Simulation summary

1. wurtzite GaN (P63mc), interstitial Ta, net spin 1 μB at charge +4 and 0 μB at charge +3, in a metastable form at charge +4: HISS (remark: the same atoms are lower as another defect; an unsure charge correction) offset ΔQ of the potential energy curve minima for charge states +4 and +3 2.62 amu^½ Å, peak atomic displacement for the +4/+3 charge-state pair 0.14 Å
2. 4H-carborundum (No. 186), pair made of an arsenic-for-silicon substitution and a vanadium-for-silicon substitution, hk configuration on Si sites, total magnetic moment 0 μ_B for q = +2 and 1 μ_B for q = +1: HSE06 (remark: the pair isn't bound at some charges) offset ΔQ of the potential energy curve minima for charge states +2 and +1 0.64 amu^½ Å, peak atomic displacement for the +2/+1 charge-state pair 0.06 Å
3. diamond cubic elemental silicon, pair made of a bismuth substitutional and a platinum substitutional, total spin moment of 1 μB in the 0 charge state and 0 μB in the -1 charge state, with a metastable structure in the -1 charge state: HSE06 (remark: the spin is unsure) offset ΔQ of the potential energy curve minima for charge states 0 and -1 1.46 amu^½ Å, peak atomic displacement for the 0/-1 charge-state pair 0.08 Å
4. indium gallium zinc oxide (InGaZnO4) (No. 10), pair made of an aluminum-for-zinc substitution and a missing zinc atom, cation-ordered structure, total magnetic moment 1 μB for q = +2 and 0 μB for q = +1: HSE06 (remark: one charge is never the lowest (negative U)) offset ΔQ of the potential energy curve minima for charge states +2 and +1 3.11 amu^½ Å, peak atomic displacement for the +2/+1 charge-state pair 0.27 Å
5. baddeleyite-type hafnium dioxide, pair made of a barium-for-hafnium substitution and a missing oxygen atom, O site with Hf coordination number 3 and average bond distance 2.08 Å, supercell moment 0 μB for charge +2, 1 μB for charge +1: DD-r2SCAN (remark: one charge is never the lowest (negative U)) offset ΔQ of the potential energy curve minima for charge states +2 and +1 5.37 amu^½ Å, peak atomic displacement for the +2/+1 charge-state pair 0.81 Å
6. sapphire (aluminium oxide), platinum-for-aluminum substitution, N↑ − N↓ equivalent to 1 μB at q = 0 and 2 μB at q = -1: DD-r2SCAN offset ΔQ of the potential energy curve minima for charge states 0 and -1 2.27 amu^½ Å, peak atomic displacement for the 0/-1 charge-state pair 0.15 Å
7. cubic yttrium(III) oxide, copper-for-yttrium substitution, 6-fold O-coordinated Y site, mean distance 2.28 Å, total magnetic moment 1 μB for q = +1 and 2 μB for q = 0, metastable configuration for q = 0: DD-r2SCAN offset ΔQ of the potential energy curve minima for charge states +1 and 0 2.33 amu^½ Å, peak atomic displacement for the +1/0 charge-state pair 0.28 Å
8. Al substituting for Si near the SiO2/Al0.25Ga0.75N interfaces on both polar faces, d = 2.4 Å into a-SiO2 from the metal-polar (0001) Al0.25Ga0.75N interface (#1), 4 O nearest neighbours: HSE06 (remark: one site in one model; involves a charge at which the stack's own anions bond to each other; this method missed its lab check; includes rebonding) total mass-weighted displacement, +1/0 13.3 amu^½ Å
9. N vacancy near the interface of pseudomorphic Al0.5Ga0.5N on GaN(0001), d = 3.6 Å from interface 2 into GaN, (000-1) N-face of GaN abutting Al0.5Ga0.5N, NN: 4 Ga: HSE06 (remark: one site in one model; this method missed its lab check) total mass-weighted displacement, +3/+1 7.7 amu^½ Å
10. wurtzite aluminium nitride (No. 186), pair made of a zinc-for-aluminum substitution and a missing nitrogen atom, N↑ − N↓ equivalent to 0 μB at q = +2 and 1 μB at q = +1: HSE06 offset ΔQ of the potential energy curve minima for charge states +2 and +1 2.97 amu^½ Å, peak atomic displacement for the +2/+1 charge-state pair 0.32 Å
11. zinc-blende GaAs (F-43m), Cu on Ga's site, net spin 2 μB at charge 0 and 1 μB at charge -1: HISS offset ΔQ of the potential energy curve minima for charge states 0 and -1 1.88 amu^½ Å, peak atomic displacement for the 0/-1 charge-state pair 0.07 Å
12. As vacancy in the interface region of Al2O3 on As-terminated In0.5Ga0.5As(001), 1.1 Å into the In0.5Ga0.5As from interface 1, the upper As-terminated (001) face of In0.5Ga0.5As against Al2O3, at a site bonded to 1 Al + 1 Ga + 1 In: HSE06 (remark: one site in one model; not converged with the cell's size; this method missed its lab check; includes rebonding) total mass-weighted displacement, +3/+1 20.2 amu^½ Å
13. S vacancy near the interface of amorphous HfO2 on monolayer WS2, 1.5 Å into monolayer WS2 from interface 2, site bonded to 3 W: HSE06+D3(BJ) (remark: one site in one model; this method missed its lab check) total mass-weighted displacement, 0/-1 2.1 amu^½ Å
14. As vacancy near the interface of pseudomorphic In0.5Al0.5As on In0.5Ga0.5As(001), in the In0.5Ga0.5As, 6.6 Å away from interface 1, site bonded to 2 gallium and 2 indium atoms: HSE06 (remark: one site in one model; one charge is only metastable; not converged with the cell's size; this method missed its lab check; includes rebonding) total mass-weighted displacement, +1/-1 12.0 amu^½ Å
15. O at an interstitial site near the interface between (001)-oriented bixbyite In2O3 and an amorphous Al2O3 overlayer, 0.0 Å into the amorphous Al2O3 from interface 2, bonded to 1 Al + 1 In + 1 O at charge +2, bonded to 4 In at charge -2: HSE06 (remark: one site in one model; not converged with the cell's size; this method missed its lab check; includes rebonding) total mass-weighted displacement, +2/0 10.9 amu^½ Å
16. V_O near the interfaces of a HfO2/SiO2 bilayer on Si(001), depth 3.6 Å into a-HfO2 from the second SiO2–HfO2 interface (interface 3), bonded to 3 Hf: HSE06 (remark: one site in one model; a metastable level; not converged with the cell's size; a lower structure may be missing; this method missed its lab check; includes rebonding) total mass-weighted displacement, +2/+1 19.2 amu^½ Å
17. O interstitial near the Si(001) interface with SiO2, 0.4 Å from interface 1 into the Si, q = +2: bonded to 2 Si, q = -2: bonded to 2 Si: HSE06 (remark: one site in one model; one charge is only metastable; includes a wider rearrangement of the stack; its rebonding leaves an atom further out short of a bond; the defect moves or rebonds away from this site; this method missed its lab check; includes rebonding) total mass-weighted displacement, 0/-2 13.9 amu^½ Å
18. c-boron nitride, zinc-for-boron substitution, N↑ − N↓ equivalent to 2 μB at q = +1 and 1 μB at q = 0: DD-r2SCAN offset ΔQ of the potential energy curve minima for charge states +1 and 0 0.55 amu^½ Å, peak atomic displacement for the +1/0 charge-state pair 0.04 Å
19. monoclinic gallia, rhodium-for-gallium substitution, Ga site with O coordination number 6 and average bond distance 2.00 Å, supercell moment 1 μB for charge +1, 0 μB for charge 0: DD-r2SCAN offset ΔQ of the potential energy curve minima for charge states +1 and 0 1.22 amu^½ Å, peak atomic displacement for the +1/0 charge-state pair 0.08 Å
20. zircon (ZrSiO4), phosphorus-for-silicon substitution, total spin moment of 1 μB in the -2 charge state and 0 μB in the -3 charge state, with a metastable structure in the -3 charge state: HISS (remark: one charge is never the lowest (negative U)) offset ΔQ of the potential energy curve minima for charge states -2 and -3 2.68 amu^½ Å, peak atomic displacement for the -2/-3 charge-state pair 0.40 Å
21. alpha-quartz silicon(IV) oxide, pair made of a carbon-for-oxygen substitution and interstitial potassium, total spin moment of 1 μB in the +2 charge state and 2 μB in the +1 charge state, with a metastable structure in the +1 charge state: HSE06 (remark: it has rearranged away from the named sites) offset ΔQ of the potential energy curve minima for charge states +2 and +1 8.46 amu^½ Å, peak atomic displacement for the +2/+1 charge-state pair 0.77 Å
22. monoclinic ZrO2 (P21/c), As on O's site, on the O site with 3 Zr neighbours at a mean 2.09 Å, net spin 0 μB at charge +1 and 1 μB at charge 0, in a metastable form at charge +1: DD-r2SCAN (remark: it has rearranged away from the named sites; one charge is never the lowest (negative U)) offset ΔQ of the potential energy curve minima for charge states +1 and 0 4.96 amu^½ Å, peak atomic displacement for the +1/0 charge-state pair 0.48 Å
23. tetragonal strontium titanium oxide, silver-for-titanium substitution, N↑ − N↓ equivalent to 1 μB at q = 0 and 2 μB at q = -1: DD-r2SCAN (remark: one charge is never the lowest (negative U); depends on the cell's size; may include a distortion of the host itself) offset ΔQ of the potential energy curve minima for charge states 0 and -1 1.98 amu^½ Å, peak atomic displacement for the 0/-1 charge-state pair 0.14 Å
24. interstitial H close to the interface of HfO2 on the In-terminated (001) surface of InAs, 4.7 Å into the amorphous HfO2 from interface 2, the lower cation-terminated (001) face of InAs against HfO2, bonded to 1 O at charge +1, bonded to 2 Hf at charge -1: HSE06 (remark: one site in one model; one charge is only metastable; this method missed its lab check; includes rebonding) total mass-weighted displacement, +1/0 9.3 amu^½ Å
25. oxygen vacancy near the Si4O5N2/Si(001) interface, z = 4.8 Å into a-Si4O5N2 (z = 0 at interface 2), bonding neighbors: 2 Si: HSE06 (remark: one site in one model; a metastable level; the carrier is trapped on other atoms nearby; its rebonding leaves an atom further out short of a bond; not converged with the cell's size; this method missed its lab check) total mass-weighted displacement, +2/+1 2.6 amu^½ Å
26. oxygen interstitial near the heterointerface of an amorphous HfO2 film on amorphous Al2O3, 1.8 Å from interface 1 in a-HfO2, coordinated by 2 Al and 1 O in the +2 charge state and by 4 Al in the -2 charge state: HSE06 (remark: one site in one model; the defect moves or rebonds away from this site; not converged with the cell's size; its depth differs with its charge; this method missed its lab check; includes rebonding) total mass-weighted displacement, 0/-2 21.4 amu^½ Å
27. cubic zinc(II) sulfide, missing zinc atom, N↑ − N↓ equivalent to 0 μB at q = 0 and 1 μB at q = -1: HSE06 (remark: one charge is never the lowest (negative U)) offset ΔQ of the potential energy curve minima for charge states 0 and -1 10.08 amu^½ Å, peak atomic displacement for the 0/-1 charge-state pair 0.93 Å
28. periclase (magnesium monoxide), carbon-for-oxygen substitution, N↑ − N↓ equivalent to 2 μB at q = +2 and 3 μB at q = +1: DD-r2SCAN (remark: one charge is never the lowest (negative U)) offset ΔQ of the potential energy curve minima for charge states +2 and +1 5.46 amu^½ Å, peak atomic displacement for the +2/+1 charge-state pair 0.98 Å
29. alpha-quartz GeO2 (P3121), S on O's site, net spin 0 μB at charge +2 and 1 μB at charge +1, in a metastable form at charge +2: DD-r2SCAN (remark: the same atoms are lower as another defect) offset ΔQ of the potential energy curve minima for charge states +2 and +1 9.92 amu^½ Å, peak atomic displacement for the +2/+1 charge-state pair 1.16 Å
30. beta-Si3N4 (P63/m), C on Si's site next to C on Si's site, net spin 1 μB at charge -1 and 0 μB at charge -2, in a metastable form at charge -1: r2SCAN (remark: one charge is never the lowest (negative U)) offset ΔQ of the potential energy curve minima for charge states -1 and -2 0.81 amu^½ Å, peak atomic displacement for the -1/-2 charge-state pair 0.08 Å
31. Zn_Hf near the a-HfO2/a-InGaZn4O7 interface, z = 1.1 Å into a-HfO2 (z = 0 at interface 2), bonding neighbors: 6 O: HSE06 (remark: one site in one model; involves a charge at which the stack's own anions bond to each other; not converged with the cell's size; this method missed its lab check; includes rebonding) total mass-weighted displacement, 0/-2 18.5 amu^½ Å
32. oxygen interstitial near the heterointerface of an amorphous HfO2 film on amorphous In3GaZn2O8, located 1.4 Å from interface 2 within a-HfO2, at q = 0 bonded to 2 Hf + 1 O, at q = -2 bonded to 2 Hf + 1 Zn: HSE06 (remark: one site in one model; the defect moves or rebonds away from this site; not converged with the cell's size; this method missed its lab check; includes rebonding) total mass-weighted displacement, 0/-2 23.9 amu^½ Å